DFT-PBEsol predicts that the band of the antisymmetric C-H stretch of CH3 bonded to N (the 3rd highest in wavenumber of 3 such; one mode per cell) at the reacting site before the step O-H* + (O)2Hf(NEtMe)2* → (O)3Hf(NEtMe)* + HNEtMe (earlier: Hf(NEtMe)4 binds at O-H and loses NEtMe as HNEtMe, then the grafted group loses NEtMe as HNEtMe to another O-H) on a-SiO2 terminated by OH at an areal density of 4.1 nm⁻² (1.5 nm² cell) (remark: such values missed their lab check in r2SCAN+rVV10; one small patch, and a learned potential made the glass) has a harmonic wavenumber of 2917 cm-1.